When a neutral Os atom interacting with a neutral Tl atom in vacuum (lowest-energy state found, zero impact parameter, as a function of c.m. collision energy) is calculated with scalar-relativistic r2SCAN (remark: not checked against measurements), the distance of closest approach (at 300 eV) is 1.035 Å, the distance of closest approach (at 1000 eV) is 0.788 Å and the distance of closest approach (at 3000 eV) is 0.594 Å.
We ran scalar-relativistic CCSD(T) on a neutral Mn atom interacting with a neutral Sr atom in vacuum (lowest-energy state found, zero impact parameter, as a function of c.m. collision energy) (remark: not checked against measurements) and found that its distance of closest approach (at 1 eV) is 2.835 Å, its distance of closest approach (at 30 eV) is 1.306 Å, its distance of closest approach (at 100 eV) is 1.030 Å, its distance of closest approach (at 300 eV) is 0.805 Å, its distance of closest approach (at 1000 eV) is 0.579 Å and its distance of closest approach (at 3000 eV) is 0.3996 Å.
When a neutral Ta atom interacting with a neutral Hg atom in vacuum (lowest-energy state found, zero impact parameter, as a function of c.m. collision energy) is calculated with scalar-relativistic CCSD(T) (remark: not checked against measurements; lacks spin-orbit coupling, which matters here; less sure, as one determinant describes the pair poorly), the distance of closest approach (at 3 eV) is 2.123 Å and the distance of closest approach (at 10 eV) is 1.840 Å.
When a neutral Al atom interacting with a neutral Os atom in vacuum (lowest-energy state found, zero impact parameter, as a function of c.m. collision energy) is calculated with scalar-relativistic CCSD(T) (remark: not checked against measurements; lacks spin-orbit coupling, which matters here), the distance of closest approach (at 30 eV) is 1.298 Å and the distance of closest approach (at 100 eV) is 1.027 Å.
We ran scalar-relativistic ωB97M-V on a neutral Hf atom interacting with a neutral Tl atom in vacuum (lowest-energy state found, zero impact parameter, as a function of c.m. collision energy) (remark: not checked against measurements) and found that its distance of closest approach (at 300 eV) is 1.018 Å, its distance of closest approach (at 1000 eV) is 0.776 Å and its distance of closest approach (at 3000 eV) is 0.587 Å.